Computed values

Compound	Symmetry	System	Functional	Remark	Result
NbGa3	I4/mmm	r2SCAN structure	LAK	-	ballistic conductance per unit area across the (001) plane 0.141 ×10¹⁵ S/m²; ballistic conductance per unit area across the (100) plane 0.120 ×10¹⁵ S/m²; ballistic conductance per unit area across the (110) plane 0.119 ×10¹⁵ S/m²; ballistic conductance per unit area across the (101) plane 0.128 ×10¹⁵ S/m²; ballistic conductance per unit area across the (111) plane 0.124 ×10¹⁵ S/m²
cubic Li$_2$RhGa	F-43m	r2SCAN structure	PBEsol	-	ballistic conductance per unit area across the (001) plane 0.809 ×10¹⁵ S/m²; ballistic conductance per unit area across the (110) plane 0.766 ×10¹⁵ S/m²; ballistic conductance per unit area across the (111) plane 0.766 ×10¹⁵ S/m²
β-NbPd$_3$	-	r2SCAN structure, axes c < a < b	r2SCAN with spin–orbit coupling	-	ballistic conductance per unit area across the (111) plane 0.424 ×10¹⁵ S/m²
orthorhombic La$_2$Zn$_3$Ge$_6$	Cmcm	r2SCAN structure, axes c < a < b	LAK	-	ballistic conductance per unit area across the (001) plane 0.171 ×10¹⁵ S/m²; ballistic conductance per unit area across the (100) plane 0.173 ×10¹⁵ S/m²; ballistic conductance per unit area across the (010) plane 0.0940 ×10¹⁵ S/m²; ballistic conductance per unit area across the (110) plane 0.171 ×10¹⁵ S/m²; ballistic conductance per unit area across the (101) plane 0.185 ×10¹⁵ S/m²; ballistic conductance per unit area across the (011) plane 0.168 ×10¹⁵ S/m²
K3Hg11	Immm	r2SCAN structure, axes a < b < c	LAK	-	ballistic conductance per unit area across the (001) plane 0.233 ×10¹⁵ S/m²; ballistic conductance per unit area across the (100) plane 0.248 ×10¹⁵ S/m²; ballistic conductance per unit area across the (010) plane 0.228 ×10¹⁵ S/m²; ballistic conductance per unit area across the (110) plane 0.247 ×10¹⁵ S/m²; ballistic conductance per unit area across the (101) plane 0.256 ×10¹⁵ S/m²; ballistic conductance per unit area across the (011) plane 0.237 ×10¹⁵ S/m²
orthorhombic TiPdSi	Pnma	r2SCAN structure, axes b < a < c	r2SCAN	-	ballistic conductance per unit area across the (001) plane 0.0699 ×10¹⁵ S/m²; ballistic conductance per unit area across the (100) plane 0.0636 ×10¹⁵ S/m²; ballistic conductance per unit area across the (010) plane 0.0775 ×10¹⁵ S/m²; ballistic conductance per unit area across the (110) plane 0.0761 ×10¹⁵ S/m²; ballistic conductance per unit area across the (101) plane 0.0639 ×10¹⁵ S/m²; ballistic conductance per unit area across the (011) plane 0.0761 ×10¹⁵ S/m²
antiperovskite Y$_3$TlC	-	r2SCAN structure	PBEsol	its Fermi surface is small, so slight doping could change this greatly	ballistic conductance per unit area across the (001) plane 0.0218 ×10¹⁵ S/m²; ballistic conductance per unit area across the (110) plane 0.0200 ×10¹⁵ S/m²; ballistic conductance per unit area across the (111) plane 0.0200 ×10¹⁵ S/m²
D022 Al3V	I4/mmm	D022 structure	RPBE	not checked against measurements	ballistic conductance per unit area across the (001) plane 0.115 ×10¹⁵ S/m²; ballistic conductance per unit area across the (100) plane 0.0861 ×10¹⁵ S/m²; ballistic conductance per unit area across the (110) plane 0.0828 ×10¹⁵ S/m²; ballistic conductance per unit area across the (101) plane 0.0949 ×10¹⁵ S/m²; ballistic conductance per unit area across the (111) plane 0.0891 ×10¹⁵ S/m²; average Sharvin conductance per unit area over all plane orientations 0.0985 ×10¹⁵ S/m²
tetragonal Y$_2$CdGe$_2$	P4/mbm	r2SCAN structure	r2SCAN with spin–orbit coupling	-	ballistic conductance per unit area across the (001) plane 0.290 ×10¹⁵ S/m²; ballistic conductance per unit area across the (100) plane 0.198 ×10¹⁵ S/m²; ballistic conductance per unit area across the (110) plane 0.198 ×10¹⁵ S/m²; ballistic conductance per unit area across the (101) plane 0.284 ×10¹⁵ S/m²; ballistic conductance per unit area across the (111) plane 0.275 ×10¹⁵ S/m²
orthorhombic Nb$_3$B$_4$	Immm	r2SCAN structure, axes a < b < c	HSE06	-	ballistic conductance per unit area across the (001) plane 0.607 ×10¹⁵ S/m²; ballistic conductance per unit area across the (100) plane 0.803 ×10¹⁵ S/m²; ballistic conductance per unit area across the (010) plane 0.710 ×10¹⁵ S/m²; ballistic conductance per unit area across the (110) plane 0.720 ×10¹⁵ S/m²; ballistic conductance per unit area across the (101) plane 0.796 ×10¹⁵ S/m²; ballistic conductance per unit area across the (011) plane 0.705 ×10¹⁵ S/m²
Ru5Si3	Pbam	r2SCAN structure, axes c < a < b	HSE06	-	ballistic conductance per unit area across the (001) plane 0.560 ×10¹⁵ S/m²; ballistic conductance per unit area across the (100) plane 0.352 ×10¹⁵ S/m²; ballistic conductance per unit area across the (010) plane 0.292 ×10¹⁵ S/m²; ballistic conductance per unit area across the (110) plane 0.333 ×10¹⁵ S/m²; ballistic conductance per unit area across the (101) plane 0.508 ×10¹⁵ S/m²; ballistic conductance per unit area across the (011) plane 0.534 ×10¹⁵ S/m²
NiAs-type ScTe	P63/mmc	r2SCAN structure	r2SCAN	without dispersion, so weakly bound layers or chains may lie too far apart	ballistic conductance per unit area across the (0001) plane 0.497 ×10¹⁵ S/m²; ballistic conductance per unit area across the (10-10) plane 0.291 ×10¹⁵ S/m²; ballistic conductance per unit area across the (11-20) plane 0.306 ×10¹⁵ S/m²; ballistic conductance per unit area across the (10-11) plane 0.358 ×10¹⁵ S/m²
Pd2Sb	Cmc21	r2SCAN structure, axes a < c < b	r2SCAN with spin–orbit coupling	-	ballistic conductance per unit area across the (111) plane 0.274 ×10¹⁵ S/m²
hexagonal YRh$_3$Si$_2$	P6/mmm	r2SCAN structure	PBEsol	-	ballistic conductance per unit area across the (0001) plane 0.703 ×10¹⁵ S/m²; ballistic conductance per unit area across the (10-10) plane 0.253 ×10¹⁵ S/m²; ballistic conductance per unit area across the (11-20) plane 0.258 ×10¹⁵ S/m²; ballistic conductance per unit area across the (10-11) plane 0.586 ×10¹⁵ S/m²
LaRh2B2C	I4/mmm	r2SCAN structure	LAK	-	ballistic conductance per unit area across the (001) plane 0.407 ×10¹⁵ S/m²; ballistic conductance per unit area across the (100) plane 0.559 ×10¹⁵ S/m²; ballistic conductance per unit area across the (110) plane 0.546 ×10¹⁵ S/m²; ballistic conductance per unit area across the (101) plane 0.538 ×10¹⁵ S/m²; ballistic conductance per unit area across the (111) plane 0.538 ×10¹⁵ S/m²
ZrOs	Pm-3m	r2SCAN structure	LAK	-	ballistic conductance per unit area across the (001) plane 0.326 ×10¹⁵ S/m²; ballistic conductance per unit area across the (110) plane 0.334 ×10¹⁵ S/m²; ballistic conductance per unit area across the (111) plane 0.339 ×10¹⁵ S/m²